NiAl(110)/NiGe(011); r2SCAN+rVV10; interfacial work of separation 2.32 J/m^2; work of adhesion (capped at twice the metal surface energy) 2.32 J/m^2; Young–Dupré contact angle 81 degrees; interface distance d_int 1.72 Å